Simulation summary

r²SCAN run on LaNi₄Cu₈ (I4/mmm, No. 139) finished: reflectivity at 450 nm = 55 %, reflectivity at 550 nm = 56 %, reflectivity at 633 nm = 56 %, reflectivity at 650 nm = 57 %
r²SCAN run on LaCoAl₄Si₂ (P4/mmm, No. 123) finished: Vzz(La) = 6.59 ×10²¹ V/m², EFG asymmetry parameter η at the La site = 0.00, modulus of the lanthanum nuclear quadrupole coupling e²Qq/h = 32.8 MHz, highest ν_NQR(La) = 7.03 MHz, Vzz(Co) = 1.40 ×10²¹ V/m², EFG asymmetry parameter η at the Co site = 0.00
r²SCAN run on LaPt₂In₂ (I4/mmm, No. 139) finished: bulk modulus = 110 GPa
r²SCAN run on Fe₄Ni₄Rh₅ (I4/m, No. 87) finished: average partial charge on iron by Bader partitioning = 0.61 e, average partial charge on nickel by Bader partitioning = -0.05 e, average partial charge on rhodium by Bader partitioning = -0.45 e